DFT results

orthorhombic GaAl2B2P4N [Imm2] | r2SCAN | mean electron mass: 0.33 electron masses
hexagonal ordered Ba0.5Sr0.5NiO3 [P-6m2] | PBEsol | mean electron mass: 1.30 electron masses
Cu4Hg2SiGeS4Se4 [P1] | r2SCAN (remark: doubtful: the gap is so narrow that the bands may be inverted) | mean electron mass: 0.07 electron masses
tetragonal ordered Cs0.25K0.25Rb0.5CaAs [I4mm] | r²SCAN+rVV10 | mean electron mass: 0.26 electron masses
trigonal Mg2CoBr6 [P-31m], free-standing 2D crystal, 1 layer | rev-vdW-DF2 | mean electron mass: 2.25 electron masses
In4TeSe2S [Pm] | r2SCAN | mean electron mass: 0.14 electron masses
monoclinic K2PbSSe [P21/m] | r2SCAN | mean electron mass: 0.48 electron masses
monoclinic Mo3S5Te [Cm] | r²SCAN+SOC | mean electron mass: 0.62 electron masses
tetragonal CdInGaGeN4 [I-4] | PBEsol | mean electron mass: 0.08 electron masses
Y2CBr2 [R-3m], sheet, 3 layers | LDA (VWN) | mean electron mass: 0.32 electron masses
tetragonal B4P3As [I-42m] | PBEsol+D3(BJ) (remark: doubtful) | mean electron mass: 0.30 electron masses
orthorhombic Li3BrI2 [Imm2] | MGGAC | mean electron mass: 0.49 electron masses